DFT results

reaction of one CoH(PF$_{3}$)$_{4}$, 2 SiHCl$_{3}$ and 3/2 H$_{2}$, all in the gas phase, to give one solid CoSi$_{2}$ plus 4 gaseous PF$_{3}$ and 6 gaseous HCl / r²SCAN+rVV10//rev-vdW-DF2 (remark: this method missed its lab check, putting depositions too far uphill) / reaction energy (electronic): 6.29 eV / reaction free energy ΔG(T = 200 °C, p$_{i}$ = 1 bar for each gas): 2.06 eV / reaction free energy ΔG(T = 300 °C, p$_{i}$ = 1 bar for each gas): 1.25 eV / reaction free energy ΔG(T = 400 °C, p$_{i}$ = 1 bar for each gas): 0.44 eV
reaction Pt(CH2CHCH2)2(g) + O3(g) → Pt(s) + 2 CH2CCH2(g) + O2(g) + H2O(g) / rev-vdW-DF2 (remark: this method missed its lab check, putting depositions too far uphill) / reaction energy (electronic): -1.92 eV / reaction free energy ΔG(T = 200 °C, p$_{i}$ = 1 bar for each gas): -3.65 eV / reaction free energy ΔG(T = 300 °C, p$_{i}$ = 1 bar for each gas): -3.98 eV / reaction free energy ΔG(T = 400 °C, p$_{i}$ = 1 bar for each gas): -4.31 eV
reaction TiCpCl3(g) + 4 SiH2Cl2(g) → TiSi2(s) + CpH(g) + 2 SiCl2(g) + 7 HCl(g) / rev-vdW-DF2 (remark: this method missed its lab check, putting depositions too far uphill) / reaction energy (electronic): 8.74 eV / reaction free energy ΔG(T = 200 °C, p$_{i}$ = 1 bar for each gas): 5.36 eV / reaction free energy ΔG(T = 300 °C, p$_{i}$ = 1 bar for each gas): 4.70 eV / reaction free energy ΔG(T = 400 °C, p$_{i}$ = 1 bar for each gas): 4.04 eV
reaction Ti(C6H6)2(g) + 3/2 N2H4(g) → TiN(s) + 2 C6H6(g) + 2 NH3(g) / RPBE//rev-vdW-DF2 (remark: this method missed its lab check, putting depositions too far uphill) / reaction energy (electronic): -5.70 eV / reaction free energy ΔG(T = 200 °C, p$_{i}$ = 1 bar for each gas): -6.71 eV / reaction free energy ΔG(T = 300 °C, p$_{i}$ = 1 bar for each gas): -6.90 eV / reaction free energy ΔG(T = 400 °C, p$_{i}$ = 1 bar for each gas): -7.09 eV